[r²SCAN+U] CaNiGe2O6 [C2/c]: B0 = 114 GPa
[r2SCAN] hexagonal Li2NbH6 [P-62m, no. 189]: V/N = 7.4 A^3/atom
[r2SCAN] orthorhombic MnAl6: max. atomic moment = 1.63 μB, net magnetization = 0.00 T, magnitude of the spin polarization at the Fermi level = 0.00 %
[r²SCAN+rVV10] stannite-type Cu2ZnSiTe4: V/N = 26.2 A^3/atom